Relaxed structures from a DFT study of the aqueous cleavage of the Si-N bond of Si(NH2)(OH)2-N(SiH3)2 (a cluster model of silicon nitride) by OH⁻ with N(CH3)4⁺; 3 further explicit waters, its parts already together

They can include metastable forms and fragments. Learned potentials proposed many of the starting structures.

The reactants' complex (4 C, 29 H, 3 N, 6 O and 3 Si atoms, singlet), relaxed in B3LYP-D4 in a continuum of water:
45
pbc="F F F"
N -0.583 1.987 -2.701
Si -0.107 1.152 -1.235
O 0.527 -0.291 -1.747
O -1.345 1.067 -0.244
N 1.256 1.932 -0.452
Si 0.93 2.842 0.99
Si 2.844 1.795 -1.133
O -2.793 -1.114 -0.315
C 1.032 -2.845 3.195
N 0.72 -1.91 2.067
C -0.417 -1.014 2.458
C 1.927 -1.075 1.76
C 0.338 -2.7 0.852
O -1.558 -1.849 -2.687
O -3.089 3.027 -0.081
O -2.353 0.386 -4.126
H -1.899 -1.148 -3.291
H 0.172 2.168 -3.366
H -0.128 -0.913 -2.148
H -2.23 -0.276 -0.245
H 2.169 3.569 1.37
H -0.148 3.841 0.777
H 0.54 1.994 2.143
H 3.561 0.572 -0.683
H 3.67 2.965 -0.743
H 2.757 1.745 -2.615
H -2.517 -1.668 0.43
H 1.867 -3.489 2.893
H 1.305 -2.251 4.075
H 0.14 -3.448 3.403
H -1.291 -1.64 2.676
H -0.629 -0.337 1.623
H -0.121 -0.446 3.347
H 2.745 -1.742 1.462
H 1.678 -0.388 0.945
H 2.199 -0.513 2.661
H -0.557 -3.288 1.087
H 0.135 -2.001 0.034
H 1.173 -3.361 0.591
H -2.064 -1.708 -1.85
H -2.578 3.794 0.215
H -1.071 2.871 -2.544
H -2.409 2.287 -0.148
H -2.085 0.424 -5.056
H -1.715 0.995 -3.643

The products' complex (4 C, 29 H, 3 N, 6 O and 3 Si atoms, singlet), relaxed in B3LYP-D4 in a continuum of water:
45
pbc="F F F"
N 0.8 2.404 1.238
Si -0.874 2.23 0.755
O -1.167 0.763 0.247
O -1.911 2.601 2.012
N -1.034 0.193 -2.468
Si -2.61 0.418 -3.147
Si 0.174 -0.939 -2.969
O -1.127 3.449 -0.344
C 1.825 -1.043 0.767
N 1.079 -1.931 1.718
C 2.037 -2.877 2.374
C 0.406 -1.091 2.764
C 0.044 -2.709 0.963
O -3.262 -0.705 0.69
O 2.414 2.11 -1.003
O 0.297 2.81 -2.649
H 1.065 3.329 1.581
H 1.133 1.715 1.914
H -0.647 3.333 -1.198
H -1.808 3.473 2.419
H -3.151 1.724 -2.694
H -2.504 0.41 -4.628
H -3.589 -0.634 -2.758
H -0.012 -2.3 -2.398
H 1.516 -0.461 -2.548
H 0.131 -1.051 -4.448
H -1.029 0.398 -1.434
H 2.587 -0.491 1.331
H 1.111 -0.348 0.315
H 2.295 -1.671 0.002
H 1.476 -3.522 3.06
H 2.522 -3.478 1.595
H 2.783 -2.291 2.924
H -0.295 -0.416 2.26
H 1.175 -0.519 3.297
H -0.124 -1.757 3.454
H -0.639 -2.002 0.48
H -0.5 -3.343 1.673
H 0.551 -3.323 0.21
H -4.023 -0.223 0.337
H -2.469 -0.098 0.526
H 1.852 2.171 -0.173
H 2.527 1.159 -1.159
H 1.126 2.595 -2.157
H -0.153 1.939 -2.733

An intermediate (4 C, 29 H, 3 N, 6 O and 3 Si atoms, singlet), relaxed in B3LYP-D4 in a continuum of water:
45
pbc="F F F"
N -2.419 2.24 0.71
Si -0.927 1.375 0.335
O -1.931 0.141 -0.489
O -0.312 0.155 1.342
N -0.023 1.741 -1.156
Si 1.6 2.327 -1.047
Si -0.829 1.56 -2.675
O 0.041 2.556 1.3
C 0.611 -3.123 -0.218
N 1.872 -2.494 -0.732
C 2.56 -1.766 0.384
C 1.536 -1.525 -1.825
C 2.779 -3.558 -1.27
O -3.234 1.219 3.137
O -0.72 2.397 3.95
O -3.743 -0.958 1.276
H -3.21 2.073 0.09
H -2.983 1.637 2.253
H -1.418 -0.644 -0.725
H 0.339 0.484 1.976
H 1.721 3.775 -0.723
H 2.415 1.563 -0.071
H 2.247 2.144 -2.377
H -0.872 0.168 -3.198
H -2.216 2.088 -2.648
H -0.086 2.359 -3.69
H -0.091 3.48 1.045
H 0.126 -3.652 -1.046
H -0.041 -2.33 0.165
H 0.874 -3.823 0.584
H 1.88 -0.995 0.763
H 2.803 -2.488 1.172
H 3.474 -1.307 -0.012
H 2.466 -1.081 -2.196
H 1.024 -2.068 -2.627
H 0.884 -0.748 -1.413
H 3.012 -4.26 -0.46
H 3.695 -3.081 -1.637
H 2.262 -4.075 -2.087
H -4.023 1.697 3.432
H -1.601 1.981 3.85
H -2.344 3.238 0.895
H -0.408 2.491 3.016
H -3.107 -0.577 0.619
H -3.685 -0.336 2.028

An intermediate (4 C, 29 H, 3 N, 6 O and 3 Si atoms, singlet), relaxed in B3LYP-D4 in a continuum of water:
45
pbc="F F F"
N 3.265 1.002 1.678
Si 1.248 1.312 1.292
O 1.629 1.754 -0.213
O 1.152 -0.333 1.722
N -0.572 1.57 1.068
Si -0.899 2.458 -0.377
Si -1.78 1.252 2.244
O 1.409 2.386 2.597
C -0.538 -1.398 -1.334
N -1.818 -2.126 -1.056
C -1.778 -2.695 0.33
C -1.986 -3.238 -2.047
C -2.97 -1.175 -1.171
O 2.558 0.011 -1.878
O 2.756 -1.967 0.079
O 2.942 3.944 -0.684
H 3.784 1.873 1.545
H 3.664 0.316 1.033
H 2.187 -1.499 0.728
H 0.26 -0.699 1.648
H -2.366 2.777 -0.339
H -0.72 1.736 -1.66
H -0.244 3.79 -0.474
H -1.862 2.287 3.32
H -1.502 -0.037 2.938
H -3.135 1.151 1.642
H 0.613 2.917 2.741
H 0.293 -2.103 -1.23
H -0.439 -0.583 -0.61
H -0.578 -0.998 -2.353
H -2.714 -3.235 0.514
H -0.921 -3.375 0.403
H -1.67 -1.869 1.042
H -1.134 -3.921 -1.95
H -2.015 -2.804 -3.054
H -2.924 -3.761 -1.828
H -2.838 -0.376 -0.434
H -3.898 -1.725 -0.973
H -2.979 -0.76 -2.186
H 2.202 0.714 -1.226
H 3.402 0.362 -2.196
H 3.464 0.674 2.626
H 2.763 -1.344 -0.684
H 2.419 3.098 -0.482
H 2.27 4.637 -0.75

An intermediate (4 C, 29 H, 3 N, 6 O and 3 Si atoms, singlet), relaxed in B3LYP-D4 in a continuum of water:
45
pbc="F F F"
N 2.122 0.703 1.987
Si 0.087 0.599 1.867
O 0.142 1.502 0.489
O 0.238 -1.079 1.847
N -1.744 0.48 1.828
Si -2.607 1.688 0.957
Si -2.522 -0.838 2.614
O 0.17 1.372 3.37
C 0.521 -2.404 -1.38
N -0.517 -1.66 -2.164
C -0.004 -0.29 -2.492
C -1.769 -1.54 -1.348
C -0.815 -2.402 -3.431
O 2.281 2.442 -0.612
O 2.937 3.666 1.58
O 3.359 0.089 -0.781
H 2.597 0.306 1.164
H 2.489 0.226 2.815
H 2.176 4.197 1.854
H 1.112 -1.466 1.981
H -4.053 1.586 1.311
H -2.55 1.564 -0.524
H -2.183 3.07 1.306
H -1.897 -1.151 3.926
H -2.546 -2.104 1.829
H -3.948 -0.499 2.881
H -0.712 1.551 3.726
H 0.713 -1.854 -0.452
H 1.432 -2.472 -1.986
H 0.135 -3.406 -1.155
H -0.768 0.236 -3.077
H 0.189 0.242 -1.554
H 0.919 -0.395 -3.075
H -1.539 -0.987 -0.431
H -2.124 -2.549 -1.106
H -2.518 -1.002 -1.939
H 0.11 -2.48 -4.015
H -1.574 -1.845 -3.991
H -1.187 -3.4 -3.17
H 2.679 3.277 0.677
H 2.086 2.943 -1.416
H 2.428 1.683 2.051
H 0.992 1.874 0.069
H 2.944 1.017 -0.807
H 2.718 -0.486 -1.223
